| Formula | Space group | Case | Functional | Remark | Result | measured |
|---|---|---|---|---|---|---|
| MgSnAs2O8 | C2/m, No. 12 | - | HSE06 | - | atomic volume 12.4 Å^3/atom | - |
| Bi2Ti4O11 (bismuth tetratitanate) | C2/m, No. 12 | - | the study of doping limits (r²SCAN, against HSE06's band edges) | - | n-type doping limit below the conduction band minimum 0.60 eV; p-type Fermi level limit above Ev 1.50 eV | - |
| L10 PdZn | P4/mmm | (101) surface | RPBE | - | ΔE_S (RPBE) -0.65 eV | - |
| FeCsF3 | C2/c, No. 15 | - | r²SCAN+U | - | net spin moment 0.27 μB per atom | FeCsF3 (6H hexagonal perovskite, P63/mmc): saturation moment per atom 0.262 μB (4.2 K) |
| GaCo2Zr2 | P4/mbm, No. 127 | - | r2SCAN | - | enthalpy of formation -0.37 eV atom⁻¹ | - |
| Hf4S | P2/c, No. 13 | - | r2SCAN | - | D_calc 11.75 g/cc; formation energy with respect to competing phases 79 meV atom⁻¹; crystal binding energy relative to isolated atoms 6.36 eV atom⁻¹; electronic density of states at the Fermi level N(EF) 0.52 per eV per atom | - |
| Y11La4S22 | C2/m, No. 12 | - | r²SCAN+rVV10 | - | atomic volume 24.1 Å^3/atom | - |
| Sn9TiO20 | C2/m, No. 12 | neutral vacancy on the O sublattice, in the oxygen-rich limit | r2SCAN | - | formation energy E_f 4.35 eV | - |
| Li2NaSb | Fm-3m, No. 225 | - | derived from r²SCAN+rVV10, and from the RPA on the lowest face (on RPBE's orbitals, with r²SCAN+rVV10's relaxation) | - | Griffith critical stress intensity factor from the random-phase approximation 0.257 MPa √m | - |
| Sn2Na | C2/m, No. 12 | - | r2SCAN | - | D_calc 4.88 g/cc; formation energy with respect to competing phases 11 meV atom⁻¹; crystal binding energy relative to isolated atoms 2.70 eV atom⁻¹ | - |
| KMo3Se3 | P63/m | - | r2SCAN | - | D_calc 5.70 g/cc; formation energy with respect to competing phases -113 meV atom⁻¹; crystal binding energy relative to isolated atoms 4.46 eV atom⁻¹ | - |
| (0 0 1) Ag3CsTe2 surface | C2/m, No. 12 | - | r²SCAN+rVV10 | - | IP 2.35 eV | - |
| MnEuSrO4 | I4mm, No. 107 | - | r²SCANh | - | D_calc 6.64 g/cc; formation energy with respect to competing phases 8 meV atom⁻¹ | - |
| Ga2Mg2Se4S | P-3m1, No. 164 | - | the study of doping limits (r²SCAN+rVV10, against HSE06's band edges) | - | n-type doping limit below the conduction band minimum 0.21 eV; p-type Fermi level limit above Ev 0.05 eV | - |
| In2Ag3Ca | C2/m, No. 12 | - | r2SCAN | - | shear modulus 21 GPa; Young's modulus (Y) 57 GPa | - |
| orthorhombic zinc monoarsenide | - | - | r2SCAN | - | net spin moment 0.00 μB per atom | - |
| MnZn4Te4Se | I-4, No. 82 | - | r²SCAN+rVV10 | - | net spin moment 0.00 μB per atom | - |
| Bi7Ge8TaTe20 | Cm, No. 8 | - | r²SCAN+rVV10 | - | D_calc 7.14 g/cc; formation energy with respect to competing phases 80 meV atom⁻¹; crystal binding energy relative to isolated atoms 3.15 eV atom⁻¹ | - |
| (1 1 2) Os2ThSiC surface | Cmcm, No. 63 | - | r2SCAN | - | electron work function 3.95 eV | - |
| Tl2CO3 (thallium carbonate) | C2/m, No. 12 | - | r²SCAN+rVV10 | - | enthalpy of formation -1.24 eV atom⁻¹ | formation enthalpy -700 kJ/mol (298 K) |
| Mn6Si2B | P-62m, No. 189 | - | PBEsol | the magnetic order is undecided | net spin moment 0.00 μB per atom | - |
| In5Pt2Sr | Immm, No. 71 | interstitial H atom | r2SCAN | in a cell of 16 atoms | H binding energy (one added atom) -0.07 eV; change in cell volume induced by one extra hydrogen atom 2.6 Å3 | - |
| (1 0 5) Co2ThGe2 surface | I4/mmm, No. 139 | - | r2SCAN | - | surface energy σ 1.44 J/m^2 | - |
| AuAg2CsTe2 | C2/m, No. 12 | - | HSE06 | - | calculated VBM–CBM gap 1.08 eV | - |
| MoMg3N4 | Pmn2_1, No. 31 | - | HSE06 (on a learned potential's structures, which DFT didn't relax again where its forces were small, with any size correction from that potential's own relaxations, and in HSE06's lattice) | - | lowest barrier to long-range interstitial Cu migration with the HSE06 hybrid functional 0.522 eV | - |
| AlMgLiSe3 | Cm, No. 8 | - | r2SCAN | - | shear modulus 18 GPa; Young's modulus (Y) 48 GPa | - |
| Mg2Pt5Ge | Pbam | (201) surface | BEEF-vdW, on RPBE's structures | - | ΔE_ads of O* (DFT, BEEF-vdW) 0.62 eV; ΔE_CO* (BEEF-vdW) -1.48 eV; ΔE_O* − ΔE_CO* (BEEF-vdW) 2.10 eV | - |
| SnMg7Ca24O32 | Fmmm, No. 69 | - | r2SCAN | - | calculated VBM–CBM gap 2.36 eV | - |
| wurtzite cadmium selenide | P6_3mc, No. 186 | interstitial Na atom | a hydrogen-like model (on r²SCAN's band mass) | a hydrogen-like estimate | donor level below the CBM 0.02 eV; ionisation energy of the defect's deepest level with respect to the closer band edge 0.02 eV | - |
| (2 1 0) PtHfSi surface | Pnma, No. 62 | - | PBEsol | - | electron work function 4.48 eV | - |
| In2ZnAg2S5 | C222_1, No. 20 | - | r2SCAN | - | atomic volume 23.5 Å^3/atom | - |
| BeP2 (beryllium diphosphide) | I4_1/amd, No. 141 | - | r2SCAN | - | net spin moment 0.00 μB per atom | - |